Computed values

We ran r2SCAN on ZrIrSn (F-43m) and found that its spectral reflectance R(λ) at 450 nm is 50 %, its spectral reflectance R(λ) at 550 nm is 44 %, its spectral reflectance R(λ) at 633 nm is 35 % and its spectral reflectance R(λ) at 650 nm is 34 %.
We ran r2SCAN on tetragonal Au₂CuPd (P4/mmm) and found that its spectral reflectance R(λ) at 450 nm is 51 %, its spectral reflectance R(λ) at 550 nm is 58 %, its spectral reflectance R(λ) at 633 nm is 62 % and its spectral reflectance R(λ) at 650 nm is 62 %.
We ran r2SCAN on orthorhombic GaYZn₂ (Amm2) and found that its spectral reflectance R(λ) at 450 nm is 58 %, its spectral reflectance R(λ) at 550 nm is 57 %, its spectral reflectance R(λ) at 633 nm is 56 % and its spectral reflectance R(λ) at 650 nm is 56 %.
We ran r2SCAN on tetragonal AlGe₃La₂Zn₄ (P-4m2) and found that its spectral reflectance R(λ) at 450 nm is 57 %, its spectral reflectance R(λ) at 550 nm is 56 %, its spectral reflectance R(λ) at 633 nm is 55 % and its spectral reflectance R(λ) at 650 nm is 55 %.
When tetragonal InLa₂OSr (P4/mmm) is calculated with r2SCAN+rVV10, the spectral reflectance R(λ) at 450 nm is 51 %, the spectral reflectance R(λ) at 550 nm is 52 %, the spectral reflectance R(λ) at 633 nm is 57 % and the spectral reflectance R(λ) at 650 nm is 57 %.
We ran r2SCAN on orthorhombic Mg₄PtY (Pmma) and found that its spectral reflectance R(λ) at 450 nm is 61 %, its spectral reflectance R(λ) at 550 nm is 66 %, its spectral reflectance R(λ) at 633 nm is 67 % and its spectral reflectance R(λ) at 650 nm is 68 %.
When Ac2Pt3GaSi4 (P-4m2) is calculated with r2SCAN, the spectral reflectance R(λ) at 450 nm is 43 %, the spectral reflectance R(λ) at 550 nm is 49 %, the spectral reflectance R(λ) at 633 nm is 49 % and the spectral reflectance R(λ) at 650 nm is 49 %.
When hexagonal H₁₀NiSn₂Zr₆ (P-62c) is calculated with r2SCAN, the spectral reflectance R(λ) at 450 nm is 48 %, the spectral reflectance R(λ) at 550 nm is 49 %, the spectral reflectance R(λ) at 633 nm is 51 % and the spectral reflectance R(λ) at 650 nm is 51 %.